Simulation summary

Crystal  Space group  System  Theory  Calculated bandgap [eV]
In2SnS  I-42d  +2.25% uniaxial strain along [110]  DFT-PBEsol  0.00